First-principles data

Formula & System & Functional & Remark & Result \\
\hline
PtO(acac) surface species on the (111) facet of Pt & acac: acetylacetonate & r2SCAN+rVV10//rev-vdW-DF2 & the same calculation in rev-vdW-DF2 missed its lab check & formation energy w.r.t. Pt(s) + CH$_{4}$(g) + H$_{2}$O(g) + H$_{2}$(g) 6.95 eV \\
Ta(CH$_{3}$)Cl adspecies on the Si termination of TaSi$_{2}$(10$\bar{1}$2) & - & rev-vdW-DF2 & this method missed its lab check & formation energy w.r.t. Ta(s) + CH$_{4}$(g) + HCl(g) + H$_{2}$(g) -1.19 eV \\